First-principles data

With DFT (r2SCAN), we obtain for orthorhombic La3Ir2Si3 [Cmcm, No. 63] a volume-normalised absorption cross-section of a small spherical particle in water over 400–700 nm of 16 μm²/μm³ and a volume-normalised absorption cross-section of a small spherical particle in water over 700–1350 nm of 6.6 μm²/μm³.
Calculations on monoclinic Rh4Sn3P [Pm, No. 6] with DFT (r2SCAN) yield a volume-normalised absorption cross-section of a small spherical particle in water over 400–700 nm of 14 μm²/μm³ and a volume-normalised absorption cross-section of a small spherical particle in water over 700–1350 nm of 4.5 μm²/μm³.
With DFT (r2SCAN), we obtain for rhombohedral VW7 [R-3m, No. 166] a volume-normalised absorption cross-section of a small spherical particle in water over 400–700 nm of 11 μm²/μm³ and a volume-normalised absorption cross-section of a small spherical particle in water over 700–1350 nm of 4.4 μm²/μm³.
Calculations on rhombohedral Ni2Cu6Au [R-3m, No. 166] with DFT (r2SCAN) yield a volume-normalised absorption cross-section of a small spherical particle in water over 400–700 nm of 18 μm²/μm³ and a volume-normalised absorption cross-section of a small spherical particle in water over 700–1350 nm of 4.4 μm²/μm³.
Calculations on rhombohedral Ba2NiPt [R3m, No. 160] with r2SCAN+rVV10 yield a volume-normalised absorption cross-section of a small spherical particle in water over 400–700 nm of 21 μm²/μm³ and a volume-normalised absorption cross-section of a small spherical particle in water over 700–1350 nm of 9.2 μm²/μm³.
With DFT (r2SCAN), we obtain for tetragonal ordered Ba0.5Ca0.5IrN [P-4m2, No. 115] a volume-normalised absorption cross-section of a small spherical particle in water over 400–700 nm of 26 μm²/μm³ and a volume-normalised absorption cross-section of a small spherical particle in water over 700–1350 nm of 5.5 μm²/μm³.
Calculations on cubic manganese mononitride [F-43m, No. 216] with DFT (r2SCAN) yield a volume-normalised absorption cross-section of a small spherical particle in water over 400–700 nm of 22 μm²/μm³ and a volume-normalised absorption cross-section of a small spherical particle in water over 700–1350 nm of 6.9 μm²/μm³.
Calculations on tetragonal VPd2Au2 [I4/mmm, No. 139] with DFT (r2SCAN) yield a volume-normalised absorption cross-section of a small spherical particle in water over 400–700 nm of 16 μm²/μm³ and a volume-normalised absorption cross-section of a small spherical particle in water over 700–1350 nm of 4.2 μm²/μm³.
Calculations on trigonal La3PS2 [P-3m1, No. 164] with r2SCAN+rVV10 yield a volume-normalised absorption cross-section of a small spherical particle in water over 400–700 nm of 13 μm²/μm³ and a volume-normalised absorption cross-section of a small spherical particle in water over 700–1350 nm of 31 μm²/μm³.
With r2SCAN+rVV10, we obtain for Ba2RhBi6 [P-3m1] a volume-normalised absorption cross-section of a small spherical particle in water over 400–700 nm of 18 μm²/μm³ and a volume-normalised absorption cross-section of a small spherical particle in water over 700–1350 nm of 4.5 μm²/μm³.
Calculations on monoclinic LaMg11Pd [C2/m, No. 12] with DFT (r2SCAN) yield a volume-normalised absorption cross-section of a small spherical particle in water over 400–700 nm of 15 μm²/μm³ and a volume-normalised absorption cross-section of a small spherical particle in water over 700–1350 nm of 3.4 μm²/μm³.
Calculations on Sc2Au6Zn [P42/mnm] with DFT (r2SCAN) yield a volume-normalised absorption cross-section of a small spherical particle in water over 400–700 nm of 22 μm²/μm³ and a volume-normalised absorption cross-section of a small spherical particle in water over 700–1350 nm of 3.9 μm²/μm³.
Calculations on orthorhombic TiMo [Cmmm, No. 65] with DFT (r2SCAN) yield a volume-normalised absorption cross-section of a small spherical particle in water over 400–700 nm of 13 μm²/μm³ and a volume-normalised absorption cross-section of a small spherical particle in water over 700–1350 nm of 3.9 μm²/μm³.
With DFT (r2SCAN), we obtain for tetragonal FeCo2GaN [P4/mmm, No. 123] a volume-normalised absorption cross-section of a small spherical particle in water over 400–700 nm of 14 μm²/μm³ and a volume-normalised absorption cross-section of a small spherical particle in water over 700–1350 nm of 4.5 μm²/μm³.
With DFT (r2SCAN), we obtain for orthorhombic Y3Ru2Rh [Cmmm, No. 65] a volume-normalised absorption cross-section of a small spherical particle in water over 400–700 nm of 20 μm²/μm³ and a volume-normalised absorption cross-section of a small spherical particle in water over 700–1350 nm of 7.9 μm²/μm³.
Calculations on tetragonal ordered Sn2.5Ge0.5Sb2 [I4/mmm, No. 139] with r2SCAN+rVV10 yield a volume-normalised absorption cross-section of a small spherical particle in water over 400–700 nm of 5.3 μm²/μm³ and a volume-normalised absorption cross-section of a small spherical particle in water over 700–1350 nm of 1.4 μm²/μm³.